Computed values

- wurtzite AlN (P6₃mc, #186), Mg(Al)-Mg(Al) associate, charge +1, spin 3/2, about C1 symmetry, nucleus: Al with 4 N at 1.87 to 1.90 Å, 3.75 Å from the atom with the most spin: PBEsol on HSE06 geometries (remark: not a gapped ground state in this method; the isotropic part lacks core polarization) ²⁷Al isotropic hyperfine coupling constant -6.07 MHz, axial part b of the aluminum-27 hyperfine interaction (A∥ = A_iso + 2b) 0.26 MHz